YAgO2 (R-3m) by evGW0 from r2SCAN → minimum direct band gap (evGW0) 4.88 eV
triclinic K3AgMg4(AsO4)2(PO4)2·4H2O (#1), gap: G0W0 by the Bethe-Salpeter equation (on r2SCAN's bands) → BSE binding energy of the lowest singlet exciton 2.421 eV, energy of the lowest singlet exciton relative to the lowest triplet 598.9 meV
brannerite-type ZnV2O6 (C2/m), (001) surface by r2SCAN+U+rVV10 → E_surf 0.88 J m-2
monoclinic SnTa2O6(001) surface (#5) by r²SCAN → E_surf 0.03 J m-2
orthorhombic CaCoSi2(010) surface (#63) by RPBE → N adsorption energy (RPBE) -0.84 eV
monoclinic Zn5Ni24CrO30 (#12) by r2SCAN+U → calculated E_g 0.46 eV
α-VO(SO4) by r2SCAN+U+rVV10 → ρ_calc 3.52 g/cm3, formation energy ΔE_cp relative to the most competing phases 11 meV per atom; vs lab value: density 3.36 g/cm³ (α, powder, X-ray density)
Hf4Ir2Pd2Sn2SbAs (C2), (201) surface by r²SCAN → E_surf 1.89 J m-2
monoclinic TaVO5(10-1) surface (#14) by r2SCAN+U+rVV10 (remark: perhaps lowered by a distortion) → E_surf 1.00 J m-2
K9BaO(CN2)4F (P2) by r²SCAN → mean atomic volume 18.4 Å³/atom
cubic Cr3Te4 (#217) by r²SCAN → ρ_calc 6.16 g/cm3, formation energy ΔE_cp relative to the most competing phases 59 meV per atom, cohesion energy 3.19 eV per atom, N(E_F) 0.26 per eV per atom
Li2Mo3Se3S (P1), neutral Se vacancy by r2SCAN+rVV10 → change in net magnetic moment per vacancy 0.00 Bohr magnetons
orthorhombic Rb2PtTe2 (#71) by r2SCAN+rVV10 → ρ_calc 5.98 g/cm3, formation energy ΔE_cp relative to the most competing phases -54 meV per atom, cohesion energy 3.48 eV per atom
orthorhombic Ag2CdO(CO3) (#51), (201) surface by r2SCAN+rVV10 → E_surf 0.62 J m-2
rhombohedral Tl2Pb2O3 (#166) by vdW-DF3-opt2 → magnetic moment 0.00 μB per atom
monoclinic Ba6ScAl4IrO15(100) surface (#7), different surface termination by r²SCAN (remark: perhaps lowered by a distortion) → E_surf 1.09 J m-2
K2Zr(PO4)2 (P-3) by r2SCAN+rVV10 → ρ_calc 2.91 g/cm3, formation energy ΔE_cp relative to the most competing phases -19 meV per atom, cohesion energy 5.73 eV per atom
tetragonal ScGa6 (#125), interstitial H (H(i)) by r²SCAN → binding energy of a single interstitial H atom -0.53 eV, excess volume of the cell with one added H atom over the pristine cell 5.9 Å³, change in total magnetization of the cell upon insertion of one H atom 0.00 Bohr magnetons
orthorhombic TaFeP(112) surface (#62), without spin polarization by r2SCAN+rVV10 → E_surf 2.79 J m-2
orthorhombic ZnInGa2As3Te(110) surface (#36), against: TiO2 by band alignment (HSE06, as a correction to r2SCAN) → conduction-band discontinuity ΔE_c with respect to rutile TiO2 (HSE06) 0.88 eV, HSE06 hole injection barrier from rutile TiO2 -3.17 eV, HSE06 barrier height min(Φ_e, Φ_h) from TiO2 (rutile) -3.17 eV
orthorhombic Ru2Si(010) surface (#62) by r²SCAN → E_vac − E_F 4.81 eV
monoclinic KTlCS3(11-2) surface (#9) by r2SCAN+rVV10 → E_surf 0.30 J m-2
tetragonal LiCuAl2S4 (#82) by HSE06 → calculated E_g 3.62 eV
orthorhombic In2AlO4F (#62) by r2SCAN+rVV10 → shear modulus 80 GPa, E 208 GPa
Ta3Si (Cmcm) by r²SCAN → K_0 216 GPa
cubic RuGe(110) surface (#221), slab: large by the study of adsorption in BEEF-vdW (on RPBE's structures) → standard deviation of the hydrogen adsorption energy over the BEEF-vdW ensemble 0.09 eV
CaPtCu4 (P-6m2), (11-21) surface by r²SCAN → E_vac − E_F 3.86 eV
monoclinic K4In2O5 (#14) by r²SCAN → ΔE_f -1.57 eV per atom
V3Fe3Si2 (R32) by r²SCAN → ρ_calc 6.58 g/cm3, formation energy ΔE_cp relative to the most competing phases 117 meV per atom, cohesion energy 4.96 eV per atom, N(E_F) 0.68 per eV per atom
orthorhombic SrCu2SnSe4 (#40) by r2SCAN+rVV10 → magnetic moment 0.00 μB per atom
NaLa3SiSe3 (I4132) by r²SCAN → shear modulus 31 GPa, E 77 GPa
rhombohedral ZnPtO3 (#148) by r²SCAN → shear modulus 41 GPa, E 116 GPa